DFT results

At the r²SCAN, with independent particles level, D03-ordered triiron aluminide shows an optical constant k of the film at 248 nm of 1.86 and a real part of the film's complex refractive index at 248 nm of 1.56. At the r²SCAN with the gap of HSE06, with independent particles level, Li5Cu2Ni3O10 (P-1) shows an optical constant k of the film at 248 nm of 1.53 and a real part of the film's complex refractive index at 248 nm of 1.72. At the r²SCAN with the gap of HSE06, with independent particles level, Zn2VO4 (Imma) shows an optical constant k of the film at 248 nm of 0.81 and a real part of the film's complex refractive index at 248 nm of 2.56. At the r²SCAN+U with the gap of HSE06, with independent particles level, MgMo2O4 (Fd-3m) shows an optical constant k of the film at 248 nm of 0.32 and a real part of the film's complex refractive index at 248 nm of 2.31. At the r²SCAN, with independent particles level, Ti6VO12 (R-3) shows an optical constant k of the film at 248 nm of 0.79 and a real part of the film's complex refractive index at 248 nm of 2.81. According to r²SCAN, with independent particles, Mg2ZnGa3 (Cmcm) has an optical constant k of the film at 248 nm of 2.76 and a real part of the film's complex refractive index at 248 nm of 0.37. At the r²SCAN+rVV10, with independent particles level, Hf2Sb3Te (Pnnm) shows an optical constant k of the film at 248 nm of 3.00 and a real part of the film's complex refractive index at 248 nm of 2.15. At the r²SCAN, with independent particles level, Cr3MnAl2 (P4/mmm) shows an optical constant k of the film at 248 nm of 2.30 and a real part of the film's complex refractive index at 248 nm of 1.83. At the r²SCAN, with independent particles level, Sc6Zr2O (C2/m) shows an optical constant k of the film at 248 nm of 1.97 and a real part of the film's complex refractive index at 248 nm of 1.41. At the r²SCAN, with independent particles level, Y4Si3 (I-43d) shows an optical constant k of the film at 248 nm of 2.06 and a real part of the film's complex refractive index at 248 nm of 1.92. At the r²SCAN, with independent particles level, AgAu4In (C2/m) shows an optical constant k of the film at 248 nm of 1.54 and a real part of the film's complex refractive index at 248 nm of 1.44. At the r²SCAN+rVV10, with independent particles level, BaAu3Bi3 (P6_3/m) shows an optical constant k of the film at 248 nm of 1.98 and a real part of the film's complex refractive index at 248 nm of 1.53. At the r²SCAN with the gap of HSE06, with independent particles level, Gd2Mo4O15 (P-1) shows an optical constant k of the film at 248 nm of 0.32 and a real part of the film's complex refractive index at 248 nm of 2.71. According to r²SCAN+rVV10, with independent particles, AuTl2Bi (Cmcm) has an optical constant k of the film at 248 nm of 2.32 and a real part of the film's complex refractive index at 248 nm of 0.99. At the r²SCAN+U with the gap of HSE06, with independent particles level, Rb17Fe5O16 (Cm) shows an optical constant k of the film at 248 nm of 0.58 and a real part of the film's complex refractive index at 248 nm of 2.25. According to r²SCAN with the gap of HSE06, with independent particles, galena (PbS) (Fm-3m) has an optical constant k of the film at 248 nm of 2.84 and a real part of the film's complex refractive index at 248 nm of 1.42. At the r²SCAN with the gap of HSE06, with independent particles level, gadolinium oxytelluride (I4/mmm) shows an optical constant k of the film at 248 nm of 1.36 and a real part of the film's complex refractive index at 248 nm of 2.88. According to r²SCAN, with independent particles, Hf2ZrC2 (R-3m) has an optical constant k of the film at 248 nm of 1.76 and a real part of the film's complex refractive index at 248 nm of 2.37. According to r²SCAN with the gap of HSE06, with independent particles, MgAs2O4 (P4_2/mbc) has an optical constant k of the film at 248 nm of 0.28 and a real part of the film's complex refractive index at 248 nm of 2.40. At the r²SCAN+rVV10, with independent particles level, ScZr2In (P4/mmm) shows an optical constant k of the film at 248 nm of 1.86 and a real part of the film's complex refractive index at 248 nm of 1.62.